Crystal & System & Method & Remark & Result \\
\hline
bare Ta(110) & N atom (bonded to 2 C and Si, and to Ta of the surface; one of 2 alike) of intact adsorbed SiMe2(NMe2)2, coverage 0.81 per nm² & r2SCAN+rVV10 & at best metastable, as a reacted form is lower & bond length d(N-C) 1.50 Å; bond length d(N-Si) 1.81 Å; adsorbate–surface N–Ta bond length 2.38 Å; vertical position with respect to the top non-H surface atom prior to adsorption 2.7 Å \\
hydroxylated anatase TiO2(001), with 4.7 terminal OH per nm² & N atom (bonded to 2 C and Hf; one of 2 alike) of intact adsorbed Hf(NMe2)4, coverage 0.78 per nm² & r2SCAN+rVV10 & the real surface's full reconstruction is left out; at best metastable, as a reacted form is lower & bond length d(N-C) 1.45 Å; bond length d(N-Hf) 2.05 Å; vertical position with respect to the top non-H surface atom prior to adsorption 2.4 Å \\
AlN(10-10) with one NH2 on each surface Al atom and one H on each surface N atom & N atom (in C4H13N2Si; bonded to 2 C and Si; accepting an H bond from N; one of 2 alike) of the adsorbed product of the step N-H* + SiH(NMe2)3 → N-SiH(NMe2)2* + HNMe2, coverage 1.08 per nm² & r2SCAN+rVV10 & the product may have lower forms & bond length d(N-C) 1.45 Å; bond length d(N-Si) 1.73 Å; H···A distance as acceptor A in N–H···A 2.37 Å; vertical position with respect to the top non-H surface atom prior to adsorption 2.5 Å \\
bare Pnma-NiSi(010) (shortest cell edge along b) & N atom (bonded to 2 C and Hf, and to Si of the surface) of intact adsorbed HfCp(NMe2)3, coverage 0.44 per nm² & r2SCAN+rVV10 & the thin slab distorts; the surface is metastable, as it has a lower form & bond length d(N-C) 1.48 Å; bond length d(N-Hf) 2.26 Å; adsorbate–surface N–Si bond length 1.92 Å; vertical position with respect to the top non-H surface atom prior to adsorption 2.0 Å \\
bare Cu2O(111) & N atom (in C8H21N2Si; bonded to 2 C and Si, and to Cu of the surface) of reacted SiH2(NEt2)2 (split into C8H21N2Si (on Cu and O) and H (on Cu)), coverage 0.81 per nm² & r2SCAN+rVV10 & another termination may be more stable; the surface is metastable, as it has a lower form; includes a rearrangement of the slab; other products may be lower & bond length d(N-C) 1.50 Å; bond length d(N-Si) 1.81 Å; adsorbate–surface N–Cu bond length 1.96 Å; vertical position with respect to the top non-H surface atom prior to adsorption 1.4 Å \\
a-InGaZnO4 with OH coverage of 6.9 nm⁻² & N atom (in C6H16N2Zr; bonded to 2 C and Zr; one of 2 alike) of the adsorbed product of the step O-H* + O-Zr(NEtMe)3* → (O)2Zr(NEtMe)2* + HNEtMe (earlier: Zr(NEtMe)4 binds at O-H and loses NEtMe as HNEtMe), coverage 0.86 per nm² & r2SCAN+rVV10 & one small patch, and a learned potential made the glass; the surface is metastable, as it has a lower form; the product may have lower forms & bond length d(N-C) 1.45 Å; bond length d(N-Zr) 2.09 Å; vertical position with respect to the top non-H surface atom prior to adsorption 1.0 Å \\
fully NH-covered TiN(111), with NH on the N sites that continue the bulk lattice & N atom (in C4H13N2Si; bonded to 2 C and Si; accepting an H bond from N; one of 2 alike) of the adsorbed product of the step N-H* + SiH(NMe2)3 → N-SiH(NMe2)2* + HNMe2, coverage 1.08 per nm² & r2SCAN+rVV10 & an idealized termination; the product may have lower forms & bond length d(N-C) 1.45 Å; bond length d(N-Si) 1.76 Å; H···A distance as acceptor A in N–H···A 2.30 Å; vertical position with respect to the top non-H surface atom prior to adsorption 2.6 Å \\
bare (0001) face of beta-Si3N4 & N atom (bonded to 2 C and Zr) of intact adsorbed Zr(NMe2)4, coverage 0.67 per nm² & r2SCAN+rVV10 & the surface is metastable, as it has a lower form; partly dissociated, with a bond stretched by over 18% & bond length d(N-C) 1.45 Å; bond length d(N-Zr) 2.13 Å; vertical position with respect to the top non-H surface atom prior to adsorption 3.2 Å \\